{"formula": "GaSb", "case": "slab model of the (10-10) surface, about 8 Å thick, with P for the outermost Sb", "xc": "PBE0@PBE", "electron affinity [eV]": 4.09}
{"formula": "Li4CaMgSi2", "sg": "No. 160", "case": "(11-20) surface, 6.7 Å film", "xc": "GGA-PBEsol", "electron affinity [eV]": 3.30}